Simulation summary

B2 PdAl (space group Pm-3m), +2.4% biaxial strain in the (001) plane, other dimensions held by HSE06 → lowest optical phonon at the zone centre (negative if imaginary) 198.5 cm⁻¹
B20 cobalt monosilicide, +2.4% uniaxial strain along [110] by HSE12s → calculated band gap 0.0 eV
ZnCdS2 (space group P-4m2, No. 115) by LDA (remark: doubtful: it includes the strain energy of another functional's geometry) → energy of mixing from ZnS and CdS in the F-43m structure 16.04 meV/atom
Mg2CdZnTe4 (space group R3m, No. 160) by MS0 → volume 33 Å³ per atom
RuGe2 (space group C2/m), at 10 GPa by r²SCAN (remark: without LO-TO splitting) → top optical phonon 362 cm⁻¹
Ca3Se2Te (space group P-3m1, No. 164) by PBEsol → volume 27 Å³ per atom
MgCu2Ga2S5 (space group Cm, No. 8) by HSE06 → energy of formation -0.9 eV per atom
Rb3In2I5 (space group C2/m, No. 12) by PET-MAD-S 1.6 (machine-learned potential) → bulk modulus 11 GPa